First-principles data

| crystal | symmetry | case | lab value | method | remark | γ_surf [J m-2] |
|---|---|---|---|---|---|---|
| CdHgS2 | R3m | (11-20) surface, 4.2 Å film | - | PBE | - | 0.20 |
| VBC | P-6m2 | (11-20) surface, 4.1 Å film | - | PBE | doubtful: it includes the strain energy of another functional's geometry | 1.56 |
| V3RuCo2Si3 | Imm2 | (100) surface, 5.8 Å film | - | PBEsol | - | 2.14 |
| trigonal Si3CGe2(11-20) surface | No. 156 | 5.4 Å slab | - | LDA | - | 0.91 |
| S-phase MgCuAl2(001) surface | - | 7.1 Å slab | - | PET-MAD-S 1.6 (machine-learned potential) | - | 1.50 |
| orthorhombic PdAuSn8(010) surface | No. 21 | 17.6 Å slab | - | PBEsol | doubtful: it includes the strain energy of another functional's geometry | 0.42 |
| orthorhombic WMo(010) surface | No. 65 | 8.9 Å slab | - | CHGNet 0.3.0 (machine-learned potential) | - | 2.08 |
| alpha-aluminum(111) surface | - | 11.6 Å slab | Al (Fm-3m): mean surface energy = 1.08 J/m² (polycrystal) | PBE | - | 0.91 |
| CuPt-ordered In2AsSb(11-20) surface | - | 6.7 Å slab | - | PET-MAD-S 1.6 (machine-learned potential) | - | 0.53 |
| Sc5InN6 | C2/m | (100) surface, 14.3 Å film | - | LDA | doubtful: it includes the strain energy of another functional's geometry | 3.00 |
| rock-salt TiN | Fm-3m | (001) surface, 6.4 Å film | - | PBE | - | 1.22 |
| trigonal Sn2GeSeTe2(11-20) surface | No. 156 | 4.3 Å slab | - | PET-OMat-S (machine-learned potential) | - | 0.15 |
| orthorhombic MgZnF4(100) surface | No. 65 | 6.7 Å slab | - | PBE | - | 0.41 |
| orthorhombic WMn2B4(010) surface | No. 71 | 6.2 Å slab | - | PBE | - | 3.16 |
| γ-TiCu | P4/nmm | (100) surface, 6.3 Å film | - | PBEsol | doubtful: it includes the strain energy of another functional's geometry | 2.29 |
| monoclinic La2ScInO6(010) surface | No. 14 | 5.9 Å slab | - | MACE-MPA-0 (machine-learned potential) | - | 1.00 |